Relaxed structures from a DFT study of atomic F adsorbed on Si-terminated TaSi2(10-12) precovered with 19.6 F per nm²

They can include metastable forms and reference structures, such as a clean host or a free molecule. Learned potentials proposed many of the starting structures, and made any amorphous part.

A slab (F30Si60Ta27), relaxed in rev-vdW-DF2 with the first 45 atoms held:
117
Lattice="14.3049 0 0 -4.6427 10.6756 0 0 0 22.5" pbc="T T F"
Si 10.787 1.638 6
Si 6.519 2.264 6.038
Si -0.298 5.197 6
Si 9.74 5.822 6.038
Si 2.923 8.755 6
Si -1.344 9.381 6.038
Si 13.721 0.529 6.488
Si 2.636 4.087 6.488
Si 5.857 7.646 6.488
Ta 8.317 0.564 6.88
Si 4.068 1.101 6.86
Ta 11.538 4.123 6.88
Si 7.289 4.66 6.86
Ta 0.454 7.681 6.88
Si 10.509 8.218 6.86
Ta 0.257 3.004 7.31
Ta 3.478 6.563 7.31
Ta 6.698 10.121 7.31
Ta 1.67 0.107 7.74
Ta 4.891 3.665 7.74
Ta 8.112 7.224 7.74
Si 9.069 3.049 7.759
Si -2.015 6.607 7.759
Si 1.205 10.166 7.759
Si 12.182 1.921 8.132
Si 1.098 5.48 8.132
Si 4.319 9.038 8.132
Si 6.761 2.045 8.581
Si 2.493 2.671 8.62
Si 9.981 5.604 8.581
Si 5.714 6.229 8.62
Si -1.103 9.162 8.581
Si 8.935 9.788 8.62
Si 9.695 0.936 9.069
Si -1.389 4.494 9.069
Si 1.831 8.053 9.069
Si 0.042 1.508 9.442
Si 3.263 5.067 9.442
Si 6.483 8.625 9.442
Ta 4.291 0.971 9.461
Ta 7.512 4.53 9.461
Ta 10.733 8.088 9.461
Ta 10.536 3.411 9.891
Ta -0.548 6.97 9.891
Ta 2.672 10.528 9.891
Ta 11.92 0.507 10.265
Ta 0.844 4.061 10.336
Ta 4.064 7.639 10.32
Si 5.072 3.412 10.398
Si 8.273 6.966 10.426
Si -2.815 10.521 10.411
Si 8.214 2.312 10.696
Si 11.348 5.917 10.674
Si 0.336 9.463 10.704
Si 2.773 2.377 11.148
Si 12.754 2.977 11.215
Si 5.956 5.927 11.183
Si 9.177 9.452 11.177
Si 1.727 6.671 11.301
Si 4.897 10.174 11.282
Si 5.737 1.274 11.61
Si 8.883 4.834 11.62
Si -2.153 8.42 11.644
Si -0.919 5.304 11.799
Ta 0.168 1.302 12.084
Si 10.302 1.969 12.07
Si 2.385 9.207 12.104
Ta 3.434 4.843 12.181
Ta 6.644 8.394 12.172
Ta 3.478 0.167 12.45
Ta 6.686 3.704 12.436
Ta 9.957 7.216 12.507
Si 7.703 10.669 12.732
Ta 11.086 4.473 12.774
Ta 7.982 0.982 12.88
Si 4.467 7.142 12.88
Ta 0.097 8.169 12.924
Si 1.594 3.219 13.053
F -0.49 6.053 13.282
F 3.535 8.046 13.933
F 4.045 1.602 14.023
F 6.921 5.206 13.995
F 10.09 8.862 13.983
Si 7.273 6.871 14.12
Si -3.876 10.536 14.098
Si 13.299 2.3 14.221
Si 4.19 3.317 14.233
F 12.608 3.856 14.174
F 5.879 3.074 14.331
F -2.214 10.328 14.345
Si 2.253 5.747 14.403
F 8.925 6.57 14.365
F 1.294 7.163 14.424
F 4.689 10.603 14.37
F 6.648 0.552 14.619
F 11.879 1.591 14.613
F 1.997 2.663 14.58
F 9.997 3.967 14.608
Si 5.801 9.34 14.603
F -1.304 7.897 14.701
Si -2.579 6.776 14.916
Si 0.976 9.908 14.918
Si 8.815 2.746 14.962
F 1.042 4.869 15.033
F 7.013 9.944 15.465
F -4.339 10.659 15.614
F -0.346 2.489 15.653
F 3.172 6.059 15.666
F 6.912 6.976 15.67
F 4.027 3.495 15.803
F -1.822 5.692 15.807
F 4.991 8.62 15.771
F 7.875 3.649 15.891
F 1.947 9.103 15.89
F -0.072 10.565 15.927
F 9.634 1.897 16.036
F 10.857 7.548 16.01

A slab (F30Si60Ta27), relaxed in rev-vdW-DF2 with the first 45 atoms held:
117
Lattice="14.3049 0 0 -4.6427 10.6756 0 0 0 22.5" pbc="T T F"
Si 10.787 1.638 6
Si 6.519 2.264 6.038
Si -0.298 5.197 6
Si 9.74 5.822 6.038
Si 2.923 8.755 6
Si -1.344 9.381 6.038
Si 13.721 0.529 6.488
Si 2.636 4.087 6.488
Si 5.857 7.646 6.488
Ta 8.317 0.564 6.88
Si 4.068 1.101 6.86
Ta 11.538 4.123 6.88
Si 7.289 4.66 6.86
Ta 0.454 7.681 6.88
Si 10.509 8.218 6.86
Ta 0.257 3.004 7.31
Ta 3.478 6.563 7.31
Ta 6.698 10.121 7.31
Ta 1.67 0.107 7.74
Ta 4.891 3.665 7.74
Ta 8.112 7.224 7.74
Si 9.069 3.049 7.759
Si -2.015 6.607 7.759
Si 1.205 10.166 7.759
Si 12.182 1.921 8.132
Si 1.098 5.48 8.132
Si 4.319 9.038 8.132
Si 6.761 2.045 8.581
Si 2.493 2.671 8.62
Si 9.981 5.604 8.581
Si 5.714 6.229 8.62
Si -1.103 9.162 8.581
Si 8.935 9.788 8.62
Si 9.695 0.936 9.069
Si -1.389 4.494 9.069
Si 1.831 8.053 9.069
Si 0.042 1.508 9.442
Si 3.263 5.067 9.442
Si 6.483 8.625 9.442
Ta 4.291 0.971 9.461
Ta 7.512 4.53 9.461
Ta 10.733 8.088 9.461
Ta 10.536 3.411 9.891
Ta -0.548 6.97 9.891
Ta 2.672 10.528 9.891
Ta 11.922 0.475 10.241
Ta 0.84 4.067 10.329
Si 5.069 3.437 10.402
Si 8.282 6.972 10.401
Ta 4.067 7.64 10.355
Si -2.829 10.535 10.421
Si 8.207 2.318 10.678
Si 11.355 5.921 10.677
Si 0.335 9.467 10.694
Si 2.763 2.382 11.153
Si 12.745 2.982 11.211
Si 5.964 5.946 11.229
Si 9.138 9.498 11.24
Si 1.717 6.692 11.296
Si 4.895 10.167 11.255
Si 5.723 1.304 11.584
Si 8.906 4.847 11.589
Si -2.16 8.443 11.634
Si -0.924 5.291 11.807
Ta 0.149 1.322 12.114
Si 10.31 1.935 12.148
Ta 3.402 4.878 12.14
Ta 6.668 8.409 12.063
Si 2.366 9.202 12.096
Ta 3.487 0.183 12.442
Ta 6.719 3.718 12.438
Ta 9.938 7.26 12.462
Si 12.09 0.354 12.77
Ta 7.924 0.984 12.845
Ta 11.075 4.459 12.779
Ta 0.076 8.196 12.917
Si 1.544 3.281 13.03
Si 4.528 7.119 13.094
F -0.51 6.096 13.264
F 4.1 1.621 13.989
F 7.216 5.16 14.018
F 10.13 8.876 14.012
F 3.634 8.085 14.105
Si 5.914 9.694 14.082
Si -3.857 10.537 14.105
Si 4.138 3.342 14.231
F 8.961 6.711 14.248
Si 7.214 6.881 14.219
F 5.852 3.186 14.308
F 12.364 3.579 14.276
Si 2.215 5.766 14.33
F -2.19 10.371 14.332
Si -0.918 2.217 14.444
F 1.287 7.2 14.412
F 4.461 10.508 14.355
F 2.112 2.708 14.527
F 5.344 6.485 14.514
F 6.582 0.61 14.588
F 9.821 4.089 14.565
F -1.35 7.903 14.681
F 0.949 4.848 14.806
Si 8.797 2.741 14.881
Si -2.54 6.683 14.881
Si 0.939 9.95 14.911
F 12.319 1.291 15.229
F 0.378 0.02 15.64
F 6.316 9.572 15.614
F -0.098 2.741 15.7
F -1.682 5.634 15.725
F 2.992 5.974 15.704
F 9.823 1.883 15.755
F 4.041 3.503 15.811
F 7.251 7.091 15.801
F 1.94 9.163 15.869
F -0.101 10.585 15.94
F 7.851 3.397 15.987
F 10.861 7.37 16

A slab (F31Si60Ta27), relaxed in rev-vdW-DF2 with the first 45 atoms held:
118
Lattice="14.3049 0 0 -4.6427 10.6756 0 0 0 22.5" pbc="T T F"
Si 10.787 1.638 6
Si 6.519 2.264 6.038
Si -0.298 5.197 6
Si 9.74 5.822 6.038
Si 2.923 8.755 6
Si -1.344 9.381 6.038
Si 13.721 0.529 6.488
Si 2.636 4.087 6.488
Si 5.857 7.646 6.488
Ta 8.317 0.564 6.88
Si 4.068 1.101 6.86
Ta 11.538 4.123 6.88
Si 7.289 4.66 6.86
Ta 0.454 7.681 6.88
Si 10.509 8.218 6.86
Ta 0.257 3.004 7.31
Ta 3.478 6.563 7.31
Ta 6.698 10.121 7.31
Ta 1.67 0.107 7.74
Ta 4.891 3.665 7.74
Ta 8.112 7.224 7.74
Si 9.069 3.049 7.759
Si -2.015 6.607 7.759
Si 1.205 10.166 7.759
Si 12.182 1.921 8.132
Si 1.098 5.48 8.132
Si 4.319 9.038 8.132
Si 6.761 2.045 8.581
Si 2.493 2.671 8.62
Si 9.981 5.604 8.581
Si 5.714 6.229 8.62
Si -1.103 9.162 8.581
Si 8.935 9.788 8.62
Si 9.695 0.936 9.069
Si -1.389 4.494 9.069
Si 1.831 8.053 9.069
Si 0.042 1.508 9.442
Si 3.263 5.067 9.442
Si 6.483 8.625 9.442
Ta 4.291 0.971 9.461
Ta 7.512 4.53 9.461
Ta 10.733 8.088 9.461
Ta 10.536 3.411 9.891
Ta -0.548 6.97 9.891
Ta 2.672 10.528 9.891
Ta 0.834 4.082 10.285
Ta 4.067 7.632 10.295
Ta 11.941 0.539 10.362
Si 5.041 3.435 10.38
Si 8.263 6.979 10.361
Si -2.801 10.544 10.363
Si 8.121 2.374 10.725
Si 11.394 5.915 10.695
Si 0.28 9.459 10.771
Si 2.743 2.475 11.181
Si 5.97 6.004 11.161
Si 1.701 6.681 11.244
Si 9.181 9.556 11.152
Si 4.893 10.104 11.223
Si 12.774 3.141 11.263
Si 8.857 4.901 11.647
Si 5.613 1.363 11.66
Si -2.149 8.487 11.651
Si 10.181 1.699 11.863
Ta 0.339 1.353 11.956
Ta 3.515 4.945 11.977
Ta 6.749 8.47 11.954
Si -0.797 5.566 12.149
Si 2.416 9.053 12.141
Ta 9.864 7.31 12.415
Ta 3.36 0.286 12.498
Ta 6.632 3.768 12.503
Ta 7.85 0.858 12.757
Ta 11.083 4.62 12.887
Ta 0.093 7.974 12.925
Si 1.226 4.46 12.965
Si 12.452 0.803 13.073
Si 4.48 8.131 13.111
F 10.31 2.631 13.356
F 4.052 6.503 13.547
F 0.701 2.935 13.59
F 7.304 9.937 13.686
F 9.949 8.836 13.949
F 6.427 5.444 14.01
Si 7.077 7.005 13.983
Si -3.921 10.495 13.964
F 3.149 2.009 14.148
Si 3.864 3.534 14.064
F 8.685 6.615 14.269
F 9.09 0.14 14.413
F 5.447 2.986 14.356
Si 5.005 0.063 14.531
F 12.222 3.615 14.498
F -2.34 10.207 14.456
F 6.605 0.626 14.554
F -1.485 7.741 14.577
Si 8.216 3.577 14.806
F 9.72 4.401 14.763
Si -2.619 6.537 14.848
F 0.986 4.951 14.883
F 0.684 9.173 14.948
Si 12.368 2.067 15.11
Si 1.169 6.665 15.062
Si 4.412 9.313 15.195
F 0.093 0.04 15.428
F 3.553 4.06 15.537
F 6.683 7.37 15.488
F 8.603 2.236 15.589
F 2.683 6.748 15.586
F 10.686 7.289 15.836
F 4.559 0.654 15.944
F -1.826 5.592 15.859
F -0.654 2.345 15.996
F 7.548 4.43 15.986
F 11.17 1.856 16.121
F 3.117 9.399 16.109
F 5.633 9.549 16.174
F 0.367 6.881 16.427

A slab (F31Si60Ta27), relaxed in rev-vdW-DF2 with the first 45 atoms held:
118
Lattice="14.3049 0 0 -4.6427 10.6756 0 0 0 22.5" pbc="T T F"
Si 10.787 1.638 6
Si 6.519 2.264 6.038
Si -0.298 5.197 6
Si 9.74 5.822 6.038
Si 2.923 8.755 6
Si -1.344 9.381 6.038
Si 13.721 0.529 6.488
Si 2.636 4.087 6.488
Si 5.857 7.646 6.488
Ta 8.317 0.564 6.88
Si 4.068 1.101 6.86
Ta 11.538 4.123 6.88
Si 7.289 4.66 6.86
Ta 0.454 7.681 6.88
Si 10.509 8.218 6.86
Ta 0.257 3.004 7.31
Ta 3.478 6.563 7.31
Ta 6.698 10.121 7.31
Ta 1.67 0.107 7.74
Ta 4.891 3.665 7.74
Ta 8.112 7.224 7.74
Si 9.069 3.049 7.759
Si -2.015 6.607 7.759
Si 1.205 10.166 7.759
Si 12.182 1.921 8.132
Si 1.098 5.48 8.132
Si 4.319 9.038 8.132
Si 6.761 2.045 8.581
Si 2.493 2.671 8.62
Si 9.981 5.604 8.581
Si 5.714 6.229 8.62
Si -1.103 9.162 8.581
Si 8.935 9.788 8.62
Si 9.695 0.936 9.069
Si -1.389 4.494 9.069
Si 1.831 8.053 9.069
Si 0.042 1.508 9.442
Si 3.263 5.067 9.442
Si 6.483 8.625 9.442
Ta 4.291 0.971 9.461
Ta 7.512 4.53 9.461
Ta 10.733 8.088 9.461
Ta 10.536 3.411 9.891
Ta -0.548 6.97 9.891
Ta 2.672 10.528 9.891
Ta 11.945 0.528 10.338
Ta 0.83 4.051 10.278
Si 8.257 6.988 10.342
Ta 4.085 7.639 10.298
Si 5.058 3.415 10.429
Si -2.798 10.534 10.374
Si 11.402 5.915 10.704
Si 0.304 9.476 10.684
Si 8.148 2.361 10.787
Si 9.201 9.593 11.149
Si 2.74 2.418 11.17
Si 1.69 6.66 11.189
Si 4.9 10.12 11.174
Si 12.763 3.121 11.305
Si 5.994 6.002 11.281
Si 8.906 4.907 11.613
Si 5.694 1.296 11.677
Si -2.22 8.427 11.655
Ta 0.304 1.326 11.972
Si 10.215 1.736 11.995
Ta 6.731 8.481 11.959
Ta 3.46 4.979 12.094
Si -0.74 5.565 12.128
Si 2.434 9.072 12.076
Ta 9.792 7.351 12.378
Ta 3.428 0.147 12.494
Ta 6.698 3.81 12.545
Ta 0.063 8.067 12.779
Ta 7.92 0.79 12.861
Si 1.149 4.271 12.873
Si 4.288 7.604 12.903
Ta 11.206 4.798 12.954
Si 12.362 0.874 13.104
F 10.268 2.942 13.337
F 7.244 9.935 13.62
F 0.678 2.83 13.661
F 7.542 7.348 13.676
F 3.195 1.805 13.981
Si 3.87 3.375 14.03
F 9.824 6.138 14.043
Si -3.961 10.39 13.97
F 9.837 8.754 14.053
F 5.428 2.826 14.246
Si 6.944 5.78 14.26
Si 2.533 5.994 14.282
F 1.438 7.29 14.305
F 4.601 10.282 14.336
F -2.359 10.055 14.368
F 6.63 0.277 14.623
F -1.101 7.682 14.554
F 1.213 4.931 14.723
F 8.549 1.73 14.788
F 12.044 3.607 14.791
Si 0.405 10.399 14.807
Si 8.033 3.32 14.862
F 5.513 6.179 14.912
Si 4.559 8.738 14.914
Si -2.01 6.301 14.992
Si 12.181 2.008 15.213
F 0.174 0.056 15.449
F 9.407 3.947 15.416
F 3.484 3.631 15.561
F 7.796 5.903 15.615
F 5.937 8.647 15.692
F 3.1 6.213 15.751
F 0.652 9.145 15.765
F 4.499 0.794 15.857
F -0.963 5.607 15.98
F -3.026 7.045 15.978
F 3.423 8.823 16.009
F 10.93 1.6 16.093
F -0.904 2.162 16.206
F 7.105 3.229 16.161

A slab (F31Si60Ta27), relaxed in rev-vdW-DF2 with the first 45 atoms held:
118
Lattice="14.3049 0 0 -4.6427 10.6756 0 0 0 22.5" pbc="T T F"
Si 10.787 1.638 6
Si 6.519 2.264 6.038
Si -0.298 5.197 6
Si 9.74 5.822 6.038
Si 2.923 8.755 6
Si -1.344 9.381 6.038
Si 13.721 0.529 6.488
Si 2.636 4.087 6.488
Si 5.857 7.646 6.488
Ta 8.317 0.564 6.88
Si 4.068 1.101 6.86
Ta 11.538 4.123 6.88
Si 7.289 4.66 6.86
Ta 0.454 7.681 6.88
Si 10.509 8.218 6.86
Ta 0.257 3.004 7.31
Ta 3.478 6.563 7.31
Ta 6.698 10.121 7.31
Ta 1.67 0.107 7.74
Ta 4.891 3.665 7.74
Ta 8.112 7.224 7.74
Si 9.069 3.049 7.759
Si -2.015 6.607 7.759
Si 1.205 10.166 7.759
Si 12.182 1.921 8.132
Si 1.098 5.48 8.132
Si 4.319 9.038 8.132
Si 6.761 2.045 8.581
Si 2.493 2.671 8.62
Si 9.981 5.604 8.581
Si 5.714 6.229 8.62
Si -1.103 9.162 8.581
Si 8.935 9.788 8.62
Si 9.695 0.936 9.069
Si -1.389 4.494 9.069
Si 1.831 8.053 9.069
Si 0.042 1.508 9.442
Si 3.263 5.067 9.442
Si 6.483 8.625 9.442
Ta 4.291 0.971 9.461
Ta 7.512 4.53 9.461
Ta 10.733 8.088 9.461
Ta 10.536 3.411 9.891
Ta -0.548 6.97 9.891
Ta 2.672 10.528 9.891
Ta 0.828 4.041 10.241
Ta 11.945 0.524 10.338
Si 8.256 6.988 10.339
Ta 4.078 7.635 10.302
Si 5.059 3.429 10.422
Si -2.801 10.542 10.367
Si 11.407 5.92 10.711
Si 0.299 9.465 10.74
Si 8.154 2.359 10.77
Si 9.198 9.6 11.145
Si 2.759 2.454 11.197
Si 1.692 6.659 11.206
Si 4.9 10.094 11.164
Si 12.762 3.107 11.275
Si 5.995 6.001 11.283
Si 8.917 4.911 11.612
Si 5.695 1.302 11.656
Si -2.179 8.467 11.667
Ta 0.311 1.34 11.979
Si 10.216 1.699 11.952
Ta 6.731 8.469 11.964
Ta 3.468 4.981 12.138
Si -0.748 5.564 12.142
Si 2.439 9.045 12.09
Ta 9.811 7.37 12.354
Ta 3.378 0.248 12.49
Ta 6.718 3.801 12.52
Si 1.139 4.218 12.742
Ta 7.929 0.783 12.83
Ta 11.201 4.75 12.941
Si 4.293 7.547 12.913
Ta 0.088 8.017 12.851
Si 12.379 0.826 13.107
F 10.319 2.878 13.297
F 7.249 9.896 13.635
F 0.63 2.875 13.664
F 7.577 7.342 13.663
F 9.925 6.203 14.028
F 9.889 8.769 14.039
Si -3.93 10.41 13.967
F 3.13 1.942 14.143
Si 3.962 3.414 14.116
F 5.483 2.715 14.161
Si 6.988 5.764 14.231
F 1.29 6.933 14.335
F 4.578 10.245 14.287
F -2.331 10.097 14.391
Si 2.521 5.785 14.452
Si 0.363 10.628 14.528
F 6.622 0.408 14.57
F -1.296 7.642 14.553
F 8.613 1.727 14.741
Si 8.072 3.308 14.804
F 12.039 3.546 14.796
F 5.571 6.158 14.887
Si 4.372 8.724 14.924
F 0.635 9.055 14.903
Si -1.95 6.141 14.967
Si 12.17 1.948 15.227
F 1.61 4.678 15.229
F 9.455 3.959 15.315
F 0.183 0.061 15.443
F 7.863 5.884 15.572
F 3.933 3.738 15.683
F 3.26 6.435 15.726
F -0.724 5.498 15.759
F 5.678 8.59 15.811
F 4.549 0.551 15.931
F 3.162 8.993 15.911
F 10.904 1.549 16.092
F 7.164 3.216 16.116
F 11.365 6.611 16.129
F 13.367 2.11 16.245

A slab (F30Si60Ta27), relaxed in rev-vdW-DF2 with the first 45 atoms held:
117
Lattice="14.3049 0 0 -4.6427 10.6756 0 0 0 22.5" pbc="T T F"
Si 10.787 1.638 6
Si 6.519 2.264 6.038
Si -0.298 5.197 6
Si 9.74 5.822 6.038
Si 2.923 8.755 6
Si -1.344 9.381 6.038
Si 13.721 0.529 6.488
Si 2.636 4.087 6.488
Si 5.857 7.646 6.488
Ta 8.317 0.564 6.88
Si 4.068 1.101 6.86
Ta 11.538 4.123 6.88
Si 7.289 4.66 6.86
Ta 0.454 7.681 6.88
Si 10.509 8.218 6.86
Ta 0.257 3.004 7.31
Ta 3.478 6.563 7.31
Ta 6.698 10.121 7.31
Ta 1.67 0.107 7.74
Ta 4.891 3.665 7.74
Ta 8.112 7.224 7.74
Si 9.069 3.049 7.759
Si -2.015 6.607 7.759
Si 1.205 10.166 7.759
Si 12.182 1.921 8.132
Si 1.098 5.48 8.132
Si 4.319 9.038 8.132
Si 6.761 2.045 8.581
Si 2.493 2.671 8.62
Si 9.981 5.604 8.581
Si 5.714 6.229 8.62
Si -1.103 9.162 8.581
Si 8.935 9.788 8.62
Si 9.695 0.936 9.069
Si -1.389 4.494 9.069
Si 1.831 8.053 9.069
Si 0.042 1.508 9.442
Si 3.263 5.067 9.442
Si 6.483 8.625 9.442
Ta 4.291 0.971 9.461
Ta 7.512 4.53 9.461
Ta 10.733 8.088 9.461
Ta 10.536 3.411 9.891
Ta -0.548 6.97 9.891
Ta 2.672 10.528 9.891
Ta 0.844 4.088 10.298
Ta 4.068 7.635 10.294
Ta 11.938 0.541 10.363
Si 5.051 3.427 10.382
Si 8.264 6.98 10.363
Si -2.802 10.545 10.365
Si 8.125 2.371 10.729
Si 11.385 5.919 10.702
Si 0.274 9.46 10.755
Si 9.179 9.562 11.143
Si 2.759 2.461 11.185
Si 5.975 6.002 11.155
Si 1.716 6.685 11.214
Si 4.893 10.111 11.223
Si 12.764 3.138 11.271
Si 8.866 4.899 11.648
Si 5.614 1.36 11.669
Si -2.17 8.482 11.655
Si 10.183 1.702 11.885
Ta 0.337 1.354 11.96
Ta 3.541 4.944 11.992
Ta 6.748 8.471 11.954
Si -0.826 5.565 12.149
Si 2.413 9.054 12.127
Ta 9.847 7.319 12.423
Ta 3.364 0.265 12.499
Ta 6.64 3.763 12.504
Ta 7.848 0.855 12.769
Si 1.211 4.34 12.839
Ta 11.092 4.648 12.91
Ta 0.06 7.989 12.888
Si 12.449 0.828 13.089
Si 4.48 8.139 13.104
F 10.327 2.659 13.367
F 4.073 6.494 13.55
F 0.725 2.908 13.658
F 7.286 9.961 13.687
F 9.835 8.885 13.921
F 6.433 5.441 14.002
Si 7.074 7.008 13.986
Si -3.929 10.5 13.965
Si 3.875 3.48 14.075
F 3.191 1.94 14.158
F 8.677 6.623 14.298
F 9.057 0.124 14.44
F 5.453 2.985 14.404
F -2.358 10.121 14.422
F 12.245 3.669 14.53
Si 1.203 6.223 14.463
Si 0.369 10.591 14.518
F 6.577 0.564 14.559
F -1.365 7.614 14.671
Si 8.203 3.576 14.808
F 9.7 4.402 14.78
Si -2.679 6.596 14.917
F 0.759 9.021 14.89
Si 12.355 2.109 15.127
Si 4.419 9.289 15.202
F 0.138 0.081 15.441
F 2.443 6.605 15.413
F 3.461 4.005 15.525
F 0.334 5.324 15.487
F 6.65 7.359 15.488
F 8.571 2.225 15.583
F 10.696 7.565 15.784
F 4.531 0.44 15.946
F -0.686 2.345 16.047
F 7.525 4.42 15.989
F 11.13 1.904 16.107
F -2.18 5.613 16.067
F 3.135 9.296 16.132
F 5.644 9.554 16.17
